Computed values

Calculations on a T-phase (P42/nmc) HfO2 (112) film with 7 layers of metal ions and vacuum on both sides (3.6 x 3.6 x 5.2 Å reference cell for hkl, uncovered surfaces) with r2SCAN+rVV10 (remark: not checked against measurements) yield a polar displacement of the cations relative to the anions in the film's middle (in-plane magnitude) of 0.106 Å and a polar displacement of the cations relative to the anions in the film's middle (out-of-plane magnitude) of 0.000 Å.